crystal  symmetry  system  theory  remark  cell volume per atom [Å3/atom]
LiAlSe2  #122  -  DFT (r2SCAN)  -  23.1
ordered GaP0.75Sb0.25  #121  -  DFT-PBEsol  -  21.9
Mn5B2Ga  #140  -  SevenNet-0 (machine-learned potential)  -  10.5
NiPdZn10  Imm2  -  hybrid DFT (HSE06)  -  14.0
C4H12F4O2Se2Sn2  #2  under 2 GPa pressure  r²SCAN+D3(BJ)  -  10.5
LaYFe2CGe2  #8  +1% [100] uniaxial strain  DFT-PBEsol  -  16.8
NbCo2Si  #225  -  SevenNet-0 (machine-learned potential)  -  12.6
TiNbRh6In4  #65  -  DFT-PBEsol  doubtful: it relaxed to a cell whose proportions differ from the given one's by over 8%  16.0
ordered Cd0.75Hg0.25S  #38  (010) in-plane biaxial strain of +1.5%  DFT (LDA)  -  25.0
PbCd2Se2Te  #156  -  PET-OMAD-S (machine-learned potential)  -  25.7
ordered Sn0.25Si0.75O2  #5  -  N12  -  16.8
Cd3Ni4Si  #123  under 9 GPa pressure  GAM  -  13.4